Calculated properties

Formula; Space group; Case; Theory; Remark; Defect formation energy [eV]
GeSiC; P1; neutral Si_{Ge} center (site 1 of 4), 48-atom simulation cell, with respect to the elemental phases; r2SCAN+rVV10+SOC; doubtful: it includes the strain energy of another functional's geometry; -0.2
Ag3AsO4; P-1; neutral V_{O} center (site 3 of 4), 32-atom simulation cell, with respect to the elemental phases; PBEsol; -; 1.5
Pt2CoZr; I4/mmm; neutral V_{Zr} center, 36-atom simulation cell, with respect to the elemental phases; r2SCAN+rVV10; doubtful: it includes the strain energy of another functional's geometry; 4.9
In5AgMg4; P4/mmm; neutral V_{In} center (site 3 of 3), 40-atom simulation cell, with respect to the elemental phases; PBEsol; -; 1.0
BiTi3; C2; neutral Bi_{Ti} center (14-fold site), Ti-rich environment, 32 atoms per supercell; HSE06; doubtful: it includes the strain energy of another functional's geometry; 2.2
Pd4YP2; P4_2/mnm; neutral V_{Y} center, 28-atom simulation cell, with respect to the elemental phases; MS0; doubtful: it includes the strain energy of another functional's geometry; 4.2
Al6Au3Co; P3m1; neutral V_{Au} center (next to 8 Al and 3 Au), 40-atom simulation cell, with respect to the elemental phases; PBEsol; doubtful; 1.3
GaIn2NaF6; Fm-3m; neutral Ga_{Na} center, 40-atom simulation cell, with respect to the elemental phases; HSE06; doubtful: it includes the strain energy of another functional's geometry; 3.7